First-principles data

TaNi2 (I4/mmm) (r2SCAN-relaxed structure) was studied in LAK (remark: the lattice has imaginary phonons at 295 K in one or more functionals), where its specific Sharvin conductance, (001) plane equals 0.431 ×10¹⁵ S/m², its specific Sharvin conductance, (100) plane equals 0.541 ×10¹⁵ S/m², its specific Sharvin conductance, (110) plane equals 0.598 ×10¹⁵ S/m², its specific Sharvin conductance, (101) plane equals 0.535 ×10¹⁵ S/m² and its specific Sharvin conductance, (111) plane equals 0.589 ×10¹⁵ S/m².
Within r2SCAN+SOC, YRhSn (P-62m) (r2SCAN-relaxed structure) is found to have a specific Sharvin conductance, (0001) plane of 0.473 ×10¹⁵ S/m², a specific Sharvin conductance, (10-10) plane of 0.285 ×10¹⁵ S/m², a specific Sharvin conductance, (11-20) plane of 0.290 ×10¹⁵ S/m² and a specific Sharvin conductance, (10-11) plane of 0.434 ×10¹⁵ S/m².
Within LAK, Zr2Zn (I4/mmm) (r2SCAN-relaxed structure) (remark: the lattice has imaginary phonons at 295 K in one or more functionals) is found to have a specific Sharvin conductance, (001) plane of 0.427 ×10¹⁵ S/m², a specific Sharvin conductance, (100) plane of 0.636 ×10¹⁵ S/m², a specific Sharvin conductance, (110) plane of 0.603 ×10¹⁵ S/m², a specific Sharvin conductance, (101) plane of 0.626 ×10¹⁵ S/m² and a specific Sharvin conductance, (111) plane of 0.599 ×10¹⁵ S/m².
TaPtTe5 (Cmcm) (r2SCAN structure, axes a < b < c) was studied in LAK (remark: without dispersion, so weakly bound layers or chains may lie too far apart), where its specific Sharvin conductance, (001) plane equals 0.199 ×10¹⁵ S/m², its specific Sharvin conductance, (100) plane equals 0.254 ×10¹⁵ S/m², its specific Sharvin conductance, (010) plane equals 0.0335 ×10¹⁵ S/m², its specific Sharvin conductance, (110) plane equals 0.247 ×10¹⁵ S/m², its specific Sharvin conductance, (101) plane equals 0.252 ×10¹⁵ S/m² and its specific Sharvin conductance, (011) plane equals 0.136 ×10¹⁵ S/m².
Within HSE06, Sc2Os5B4 (Pbam) (r2SCAN structure, axes c < a < b) (remark: its Fermi surface is small, so slight doping could change this greatly) is found to have a specific Sharvin conductance, (111) plane of 0.0472 ×10¹⁵ S/m².
Lu3Ir2Ge3 (Cmcm) (r2SCAN-optimized geometry with lattice parameters a < b < c) was studied in HSE06, where its specific Sharvin conductance, (111) plane equals 0.347 ×10¹⁵ S/m².
RbAu4In2 (I4/mcm) (r2SCAN structure) was studied in PBEsol, where its specific Sharvin conductance, (001) plane equals 0.522 ×10¹⁵ S/m², its specific Sharvin conductance, (100) plane equals 0.301 ×10¹⁵ S/m², its specific Sharvin conductance, (110) plane equals 0.290 ×10¹⁵ S/m², its specific Sharvin conductance, (101) plane equals 0.436 ×10¹⁵ S/m² and its specific Sharvin conductance, (111) plane equals 0.404 ×10¹⁵ S/m².
Within PBEsol, ZrP2 (Pnma) (r2SCAN cell and atomic positions, with c > a > b) is found to have a specific Sharvin conductance, (111) plane of 0.141 ×10¹⁵ S/m².
Sr2Rh5B4 (Fmmm) (r2SCAN-optimized geometry with lattice parameters a < b < c) was studied in r2SCAN+SOC, where its specific Sharvin conductance, (001) plane equals 0.367 ×10¹⁵ S/m², its specific Sharvin conductance, (100) plane equals 0.401 ×10¹⁵ S/m², its specific Sharvin conductance, (010) plane equals 0.350 ×10¹⁵ S/m², its specific Sharvin conductance, (110) plane equals 0.398 ×10¹⁵ S/m², its specific Sharvin conductance, (101) plane equals 0.393 ×10¹⁵ S/m² and its specific Sharvin conductance, (011) plane equals 0.381 ×10¹⁵ S/m².
Au2Al (Pnma) (r2SCAN cell and atomic positions, with c > a > b) was studied in LAK, where its specific Sharvin conductance, (111) plane equals 0.543 ×10¹⁵ S/m².
Within PBEsol, MgCu2 (Fd-3m) (remark: not checked against measurements) is found to have a specific Sharvin conductance, (001) plane of 0.910 ×10¹⁵ S/m², a specific Sharvin conductance, (110) plane of 0.949 ×10¹⁵ S/m², a specific Sharvin conductance, (111) plane of 0.893 ×10¹⁵ S/m² and a ballistic conductance per area, mean over all planes of 0.927 ×10¹⁵ S/m².
ZrPdSi (Pnma) (r2SCAN cell and atomic positions, with c > a > b) was studied in HSE06 (remark: its Fermi surface is small, so slight doping could change this greatly), where its specific Sharvin conductance, (111) plane equals 0.0503 ×10¹⁵ S/m².
CaGe (Cmcm) (DFT-r2SCAN optimised structure, c_0 < a_0 < b_0) was studied in PBEsol, where its specific Sharvin conductance, (111) plane equals 0.333 ×10¹⁵ S/m².
Within LAK, Au3Cd5 (I4/mcm) (r2SCAN-relaxed structure) is found to have a specific Sharvin conductance, (001) plane of 0.354 ×10¹⁵ S/m², a specific Sharvin conductance, (100) plane of 0.333 ×10¹⁵ S/m², a specific Sharvin conductance, (110) plane of 0.308 ×10¹⁵ S/m², a specific Sharvin conductance, (101) plane of 0.340 ×10¹⁵ S/m² and a specific Sharvin conductance, (111) plane of 0.341 ×10¹⁵ S/m².
Within LAK, HfRhGe (P-62m) (r2SCAN-relaxed structure) is found to have a specific Sharvin conductance, (0001) plane of 0.457 ×10¹⁵ S/m², a specific Sharvin conductance, (10-10) plane of 0.299 ×10¹⁵ S/m², a specific Sharvin conductance, (11-20) plane of 0.305 ×10¹⁵ S/m² and a specific Sharvin conductance, (10-11) plane of 0.447 ×10¹⁵ S/m².
Pd5ZnP (P4/mmm) (r2SCAN-relaxed structure) was studied in r2SCAN+SOC, where its specific Sharvin conductance, (001) plane equals 0.546 ×10¹⁵ S/m², its specific Sharvin conductance, (100) plane equals 0.413 ×10¹⁵ S/m², its specific Sharvin conductance, (110) plane equals 0.454 ×10¹⁵ S/m², its specific Sharvin conductance, (101) plane equals 0.481 ×10¹⁵ S/m² and its specific Sharvin conductance, (111) plane equals 0.481 ×10¹⁵ S/m².
Li4Sr3Sb4 (Immm) (r2SCAN-optimized geometry with lattice parameters a < b < c) was studied in r2SCAN (remark: without dispersion, so weakly bound layers or chains may lie too far apart; its Fermi surface is small, so slight doping could change this greatly), where its specific Sharvin conductance, (111) plane equals 0.0459 ×10¹⁵ S/m².
Within PBEsol, CrB-type NbB (Cmcm) (remark: not checked against measurements) is found to have a specific Sharvin conductance, (111) plane of 0.519 ×10¹⁵ S/m² and a ballistic conductance per area, mean over all planes of 0.537 ×10¹⁵ S/m².
Within RPBE, B33 ZrAl (remark: not checked against measurements) is found to have a specific Sharvin conductance, (001) plane of 0.410 ×10¹⁵ S/m², a specific Sharvin conductance, (100) plane of 0.806 ×10¹⁵ S/m², a specific Sharvin conductance, (010) plane of 0.400 ×10¹⁵ S/m², a specific Sharvin conductance, (110) plane of 0.783 ×10¹⁵ S/m², a specific Sharvin conductance, (101) plane of 0.708 ×10¹⁵ S/m² and a specific Sharvin conductance, (011) plane of 0.410 ×10¹⁵ S/m².
Within LAK, La3Pd4 (R-3) (r2SCAN-relaxed structure) is found to have a specific Sharvin conductance, (0001) plane of 0.388 ×10¹⁵ S/m², a specific Sharvin conductance, (10-10) plane of 0.253 ×10¹⁵ S/m², a specific Sharvin conductance, (11-20) plane of 0.254 ×10¹⁵ S/m² and a specific Sharvin conductance, (10-11) plane of 0.365 ×10¹⁵ S/m².
Within PBEsol, Cu3Sn (P6_3/mmc) (r2SCAN-relaxed structure) is found to have a specific Sharvin conductance, (0001) plane of 0.722 ×10¹⁵ S/m², a specific Sharvin conductance, (10-10) plane of 0.739 ×10¹⁵ S/m², a specific Sharvin conductance, (11-20) plane of 0.758 ×10¹⁵ S/m² and a specific Sharvin conductance, (10-11) plane of 0.769 ×10¹⁵ S/m².
Within r2SCAN, SnP (I4mm) (remark: not checked against measurements) is found to have a specific Sharvin conductance, (001) plane of 0.220 ×10¹⁵ S/m², a specific Sharvin conductance, (100) plane of 0.775 ×10¹⁵ S/m², a specific Sharvin conductance, (110) plane of 0.672 ×10¹⁵ S/m², a specific Sharvin conductance, (101) plane of 0.660 ×10¹⁵ S/m², a specific Sharvin conductance, (111) plane of 0.627 ×10¹⁵ S/m² and a ballistic conductance per area, mean over all planes of 0.593 ×10¹⁵ S/m².
CaRu2P2 (I4/mmm) (r2SCAN-relaxed structure) was studied in r2SCAN, where its specific Sharvin conductance, (001) plane equals 0.476 ×10¹⁵ S/m², its specific Sharvin conductance, (100) plane equals 0.378 ×10¹⁵ S/m², its specific Sharvin conductance, (110) plane equals 0.360 ×10¹⁵ S/m², its specific Sharvin conductance, (101) plane equals 0.389 ×10¹⁵ S/m² and its specific Sharvin conductance, (111) plane equals 0.369 ×10¹⁵ S/m².
BaSi (Cmcm) (DFT-r2SCAN optimised structure, c_0 < a_0 < b_0) was studied in PBEsol, where its specific Sharvin conductance, (111) plane equals 0.166 ×10¹⁵ S/m².
Within r2SCAN+SOC, YNi2Al3 (P6/mmm) (r2SCAN-relaxed structure) is found to have a specific Sharvin conductance, (0001) plane of 0.461 ×10¹⁵ S/m², a specific Sharvin conductance, (10-10) plane of 0.388 ×10¹⁵ S/m², a specific Sharvin conductance, (11-20) plane of 0.386 ×10¹⁵ S/m² and a specific Sharvin conductance, (10-11) plane of 0.471 ×10¹⁵ S/m².
Within PBEsol, Au2TiAl (Fm-3m) (r2SCAN-relaxed structure) (remark: the lattice has imaginary phonons at 295 K in one or more functionals) is found to have a specific Sharvin conductance, (001) plane of 0.582 ×10¹⁵ S/m², a specific Sharvin conductance, (110) plane of 0.602 ×10¹⁵ S/m² and a specific Sharvin conductance, (111) plane of 0.635 ×10¹⁵ S/m².
Within LAK, Ir6Sn5B2 (P-62m) (r2SCAN structure) is found to have a specific Sharvin conductance, (0001) plane of 0.344 ×10¹⁵ S/m², a specific Sharvin conductance, (10-10) plane of 0.210 ×10¹⁵ S/m², a specific Sharvin conductance, (11-20) plane of 0.216 ×10¹⁵ S/m² and a specific Sharvin conductance, (10-11) plane of 0.279 ×10¹⁵ S/m².
ZrAl3-type Pd3Tl (r2SCAN-relaxed structure) was studied in PBEsol, where its specific Sharvin conductance, (001) plane equals 0.164 ×10¹⁵ S/m², its specific Sharvin conductance, (100) plane equals 0.189 ×10¹⁵ S/m², its specific Sharvin conductance, (110) plane equals 0.184 ×10¹⁵ S/m², its specific Sharvin conductance, (101) plane equals 0.187 ×10¹⁵ S/m² and its specific Sharvin conductance, (111) plane equals 0.186 ×10¹⁵ S/m².
Zr3Cu4Si4 (Immm) (r2SCAN-optimized geometry with lattice parameters a < b < c) was studied in LAK, where its specific Sharvin conductance, (111) plane equals 0.392 ×10¹⁵ S/m².
Within r2SCAN, 1T-HfTe2 (r2SCAN-relaxed structure) (remark: without dispersion, so weakly bound layers or chains may lie too far apart; its Fermi surface is small, so slight doping could change this greatly; it has a gap, or nearly one, in some functional, so may be no metal; the lattice has imaginary phonons at 295 K in one or more functionals) is found to have a specific Sharvin conductance, (0001) plane of 0.0103 ×10¹⁵ S/m², a specific Sharvin conductance, (10-10) plane of 0.0291 ×10¹⁵ S/m², a specific Sharvin conductance, (11-20) plane of 0.0293 ×10¹⁵ S/m² and a specific Sharvin conductance, (10-11) plane of 0.0268 ×10¹⁵ S/m².
Zr2CuGe4 (Cmcm) (DFT-r2SCAN optimised structure, c_0 < a_0 < b_0) was studied in LAK, where its specific Sharvin conductance, (001) plane equals 0.365 ×10¹⁵ S/m², its specific Sharvin conductance, (100) plane equals 0.395 ×10¹⁵ S/m², its specific Sharvin conductance, (010) plane equals 0.179 ×10¹⁵ S/m², its specific Sharvin conductance, (110) plane equals 0.394 ×10¹⁵ S/m², its specific Sharvin conductance, (101) plane equals 0.345 ×10¹⁵ S/m² and its specific Sharvin conductance, (011) plane equals 0.365 ×10¹⁵ S/m².
Within r2SCAN+SOC, Sn4P3 (R-3m) (r2SCAN-relaxed structure) is found to have a specific Sharvin conductance, (0001) plane of 0.266 ×10¹⁵ S/m², a specific Sharvin conductance, (10-10) plane of 0.402 ×10¹⁵ S/m², a specific Sharvin conductance, (11-20) plane of 0.415 ×10¹⁵ S/m² and a specific Sharvin conductance, (10-11) plane of 0.399 ×10¹⁵ S/m².